We ran PBE on NiAg in No. 166 (on the lattice of NiCu) and found that its mean nearest-neighbour (NN) spacing is 2.515 angstrom and its average Ag-site bond length (12 nearest neighbors) is 2.521 angstrom.
When Cs2PbSe3 in No. 12 (at 3 GPa) is calculated with PBEsol, the D_calc is 5.957 g/cm3, the mean nearest-neighbour (NN) spacing is 2.853 angstrom, the shortest Pb–neighbor distance in the first coordination shell is 2.566 angstrom, the longest Pb–X distance (X = first-shell neighbor) is 2.711 angstrom and the volume change is -17.91 %.
We ran HSE06 on a 2D slab of ZrS2 and found that its calculated bandgap energy is 2.02 eV.
When Sc3Zn in No. 221 is calculated with PBEsol (remark: without LO-TO splitting), the maximum zone-center phonon frequency (no LO-TO splitting) is 271 cm⁻¹.